Computed values

trigonal SbBP2 [P3m1, trigonal] / rev-vdW-DF2 / V/N: 19.1 Å³ per atom